Computed values

formula & space group & system & method & calculated electronic band gap [eV] \\
\hline
Na2AgCr2O8 & P-1 & - & HSE06 & 1.87 \\
ordered Hf0.25Zr0.75O2 & P-1 & - & DD-r2SCANH with spin-orbit coupling & 6.05 \\
MgFeGa & Pmma & - & r2SCAN & 0.00 \\
KAl3Si & I4mm & - & r2SCAN & 0.00 \\
MgSb2Te4 & P-3m1 & - & HSE06 & 0.78 \\
Ga2CrO5 & C2/m & - & r2SCAN+U & 0.08 \\
B2SF4 & C2 & - & HSE06 & 6.62 \\
tetragonal scheelite bismuth vanadium tetraoxide & - & - & GW (G₀W₀@HSE06) & 3.65 \\
Ta3CoB4 & Pmmm & ISPIN = 1 & r2SCAN & 0.00 \\
RbKBa5MgFe4W2O19 & P6_3mc & - & r2SCAN & 1.75 \\
Mg2MoSe3 & P4/nmm & - & r2SCAN+rVV10 & 0.00 \\
Mg2CoO4 & Fd-3m & - & HSE06 & 2.58 \\